Simulation summary

Nb2WSi6 (space group C222)
functional: r2SCAN meta-GGA
Vzz at the Nb nucleus: -3.82 ×10²¹ V/m²
asymmetry parameter η of the Nb EFG tensor: 0.11
magnitude of the Nb quadrupole coupling constant: 29.5 MHz
max. NQR freq. (Nb): 4.92 MHz
Vzz at the W nucleus: 7.26 ×10²¹ V/m²
asymmetry parameter η of the W EFG tensor: 0.70

alpha-Sb5O7I
functional: r2SCAN + spin-orbit coupling
valence-band spin splitting Δv: 0.00 meV
VB spin-splitting coefficient α: 0.00 eV Å
spin splitting ΔCB: 0.00 meV
conduction-band spin-splitting coefficient α: 0.00 eV Å

BaHf(BO3)2 (space group R-3c)
functional: r2SCAN meta-GGA
Vzz at the O nucleus: -5.61 ×10²¹ V/m²
asymmetry parameter η of the O EFG tensor: 0.93
magnitude of the O quadrupole coupling constant: 3.47 MHz
max. NQR freq. (O): 0.929 MHz

BaLa2In2Se7 (space group Pbam)
functional: r2SCAN+rVV10
avg. Bader charge (Ba): 1.50 e
avg. Bader charge (La): 1.87 e
avg. Bader charge (In): 1.13 e
avg. Bader charge (Se): -1.07 e